DFT results

Calculations on TlMn3AlO8 in R-3m with r²SCAN yield an E_form of -2.1 eV per atom.
With spin-polarised G0W0@HSE06 (with PBE+U's spin-orbit coupling added), we obtain for spinel cobalt ferrite (start: HSE06) a fundamental gap from one-shot GW on top of HSE06 including spin–orbit effects of 2.33 eV, a CBM spin splitting (G0W0+SOC, HSE06 starting point) of 2.12 eV and a separation between the CBM and the lowest empty d state in spin-orbit-corrected one-shot GW starting from HSE06 of 0.00 eV.